Simulation summary

At the DFT-r2SCAN level, a sheet of InSbSeTe2 (+6% biaxial strain in its plane) shows a hole mass (harmonic mean over directions) of 0.606 m_e, an energy relative to the unstrained cell of 54.11 meV/atom and a mean in-plane stress, positive in tension of 4.139 N/m.

According to DFT (LDA), SrSnO2 [P4mm] (remark: doubtful: it relaxed to a cell whose proportions differ from the given one's by over 8%) has a lowest optical phonon at the zone centre (negative if imaginary) of 139.8 cm⁻¹.